| compound | case | functional | zero-point vibrational energy (ZPVE) [eV] |
|---|---|---|---|
| gaseous ZrMe3⁻ | singlet, anion of: trimethylzirconium | ωB97X-D3(BJ) | 2.674 |
| gaseous Ta(iPr)F4⁻ | doublet, anion of: tetrafluoro(isopropyl)tantalum | ωB97X-D3(BJ) | 2.720 |